Simulation summary

1. triclinic Na6IrO6(O2) [P-1]: r²SCAN E_coh (SOC) 3.67 eV atom⁻¹
2. monoclinic Ca2AuSn2 [C2/m]: r²SCAN 5d orbital population per Au atom (occupied states) 9.7, occupied Au 5d band centre relative to E_F -4.93 eV, 5s orbital population per Sn atom (occupied states) 1.6, occupied Sn 5s band centre relative to E_F -7.38 eV, 5p orbital population per Sn atom (occupied states) 3.6, occupied Sn 5p band centre relative to E_F -2.29 eV
3. orthorhombic ZnNiRhO4 [Imma]: r²SCAN+U local magnetic moment on Ni 1.56 μB, local magnetic moment on Rh -0.40 μB
4. tetragonal HfZr2Au [P4/mmm]: r²SCAN real part of the dielectric function at 633 nm -6.4, ε″(633 nm) 31
5. monoclinic Pt3GaB [P21/m]: r²SCAN optical absorption per unit volume of a small spherical particle in water between 400 and 700 nm 15 μm²/μm³, optical absorption per unit volume of a small spherical particle in water between 700 and 1350 nm 5.5 μm²/μm³
6. tetragonal MgAg12Ga3 [P4/mmm]: r²SCAN ΔE_f -0.01 eV atom⁻¹
7. rhombohedral CaMgAg4In2 [R-3m]: r²SCAN Bader volume averaged over Ca sites 13.3 Å³, Bader volume averaged over Mg sites 6.4 Å³, Bader volume averaged over Ag sites 24.1 Å³, Bader volume averaged over In sites 22.9 Å³
8. tetragonal Pt9Sn2Ge [P4/mmm]: r²SCAN volume 15.9 Å3/atom